Q: What does r²SCAN+rVV10 give for wurtzite MgO with 2 Be for Mg in 16 formula units (lowest-energy configuration found, zero stress) (remark: not checked against measurements; the wurtzite cell's phonons weren't tested)?
A: The energy relative to the rock-salt phase is 78.8 meV per formula unit.